DFT results

Formula	System	Functional	Remark	net GPC (Rh, 200 °C) [atoms/nm²]	net GPC (Rh, 300 °C) [atoms/nm²]
Rh-on-Rh(111) thermal ALD (precursor: Rh(COD)(acac), reactant: H2O2)	doses: 10 Pa for 2 s then 100 Pa for 10 s, with 5 s purges, acac: acetylacetonate, cod: 1,5-cyclooctadiene	a mean-field microkinetic model on RPBE//rev-vdW-DF2 (worse than guessing on published processes)	this model missed its lab check; the model has no sink for the precursor's carbon, so any that stays limits growth; no growth of Rh, with solid RhO2 favoured; that may be false, as this functional puts deposition too far uphill	0.00	0.00